barium cuprate (P6₃/mmc) was studied in r2SCAN+U, where its field gradient Vzz (Ba) equals 13.0 ×10²¹ V/m², its field gradient's asymmetry (Ba) equals 0.03, its quadrupole coupling size (Ba) equals 74.1 MHz, its highest NQR line (Ba) equals 37.1 MHz, its field gradient Vzz (Cu) equals 19.5 ×10²¹ V/m² and its field gradient's asymmetry (Cu) equals 0.22.
Nb₅RhTi₂ (Pbam) was studied in r2SCAN, where its field gradient Vzz (Ti) equals -0.13 ×10²¹ V/m², its field gradient's asymmetry (Ti) equals 0.64, its quadrupole coupling size (Ti) equals 0.794 MHz, its highest NQR line (Ti) equals 0.163 MHz, its field gradient Vzz (Rh) equals 8.26 ×10²¹ V/m² and its field gradient's asymmetry (Rh) equals 0.73.